DFT results

crystal & symmetry & method & result \\
\hline
PrGdCu$_{2}$O$_{2}$S$_{2}$ & #99 & r²SCAN & basal-plane hole effective mass 0.95 m_e; c-axis hole mass m$_{h}$,c 4.9 m_e \\
Sc6Zn23Si & Fm-3m & r²SCAN & mean Bader charge on scandium atoms 1.51 e; mean Bader charge on zinc atoms -0.31 e; mean Bader charge on silicon atoms -1.94 e \\
HfRhIrCu & #47 & r²SCAN & per-atom electron population of the occupied Cu(3d) states 9.6; band center ε_3d − E$_{F}$ of occupied Cu states -2.85 eV \\
EuHfO$_{3}$Cl & #12 & r²SCAN & V$_{zz}$(Hf) -15.5 ×10²¹ V/m²; η$_{Q}$(Hf) 0.04; size of the Hf NMR quadrupolar coupling C$_{Q}$ 1266 MHz; max. NQR freq. (Hf) 271 MHz; V$_{zz}$(Cl) 1.98 ×10²¹ V/m²; η$_{Q}$(Cl) 0.57 \\
La$_{3}$Fe$_{2}$Si$_{2}$N$_{3}$ & #139 & r²SCAN & CIELAB lightness 64; CIELAB a* 1; CIELAB b* -3; chroma C* 3 \\
Ce$_{2}$SiO$_{4}$Se & #57 & r2SCAN+U & formation energy -3.38 eV/atom \\
CaFeV(P$_{2}$O$_{7}$)$_{2}$ & #1 & r2SCAN+U & electron effective mass at 2° from the b axis 34 m_e \\
NaTlSe & #62 & r2SCAN+rVV10 shifted to the HSE06 gap & refractive index extrapolated to infinite wavelength 2.80; electronic dielectric constant 7.86; RI at 589 nm 3.52; long-wavelength Δn 0.216; birefringence value (Δn) at λ = 589 nm 0.299; photon energy at which the direct absorption coefficient reaches 1 μm⁻¹ 1.95 eV \\